compound; case; theory; remark; result
a bilayer of ZrSSe (S-Zr-Se from the bottom) on ZrS2 sliding from AbC AbC to AbC BcA stacking; sites lettered from the bottom, anions in capitals, strained to a common lattice; optB86b-vdW; "not checked against measurements; sensitive to the choice of valence shells"; "interlayer binding energy (in AbC AbC stacking) 21.98 meV/Å²; sliding barrier (out of AbC AbC stacking) 30.27 meV per unit cell; sliding barrier per area (out of AbC AbC stacking) 2.581 meV/Å²; sliding barrier (out of AbC BcA stacking) 2.55 meV per unit cell; peak interlayer shear stress (out of AbC AbC stacking) 465 MPa"
PtSSe over PtSe2 (Se, Pt and S planes from the bottom up) under AbC AbC-to-AbC BcA sliding; atomic planes listed from the bottom, A/B/C for anions, layers strained to share one in-plane unit cell; optB86b-vdW; "not checked against measurements; sensitive to the choice of valence shells"; "interlayer binding energy (in AbC AbC stacking) 24.14 meV/Å²; sliding barrier (out of AbC AbC stacking) 42.51 meV per unit cell; sliding barrier per area (out of AbC AbC stacking) 3.652 meV/Å²; sliding barrier (out of AbC BcA stacking) 10.38 meV per unit cell; peak interlayer shear stress (out of AbC AbC stacking) 861 MPa"
a 3-layer stack of α-In2Se3-type In2S3 (fourfold side down) in AbBcA BaAcB AbBcA stacking; sites lettered from the bottom, anions in capitals; optB86b-vdW; "not checked against measurements; rough, as the gap is nearly or fully closed; this method probably binds layers somewhat too strongly"; interlayer binding energy (per interface) 20.67 meV/Å²
three-layer MoS2/WS2/WS2 vdW heterostack with MoS2 at the bottom and stacking order AbA-BaB-AbA; atomic planes listed from the bottom, A/B/C for anions, layers strained to share one in-plane unit cell; rev-vdW-DF2; "not checked against measurements; this method probably binds layers somewhat too strongly"; interlayer binding energy (per interface) 22.74 meV/Å²
6-layer stack of BN in Ab Bc Ca Bc Ca Ab stacking; stacking order: bottom → top, anions: uppercase; r2SCAN+rVV10; not checked against measurements; interlayer binding energy (per interface) 21.71 meV/Å²
5-layer stack of InSe in AbbA BccB AbbA BccB CaaC stacking; stacking order: bottom → top, anions: uppercase; rev-vdW-DF2; "not checked against measurements; sensitive to the choice of valence shells"; interlayer binding energy (per interface) 15.86 meV/Å²
6L WSe2 with AbA-BcB-CaC-AbA-BcB-AbA stacking; stacking order: bottom → top, anions: uppercase; r2SCAN+rVV10; not checked against measurements; interlayer binding energy (per interface) 21.93 meV/Å²
5-layer MoSe2 in AbA BcB CaC BcB CaC stacking; stacking order: bottom → top, anions: uppercase; rev-vdW-DF2; "not checked against measurements; sensitive to the choice of valence shells"; interlayer binding energy (per interface) 22.60 meV/Å²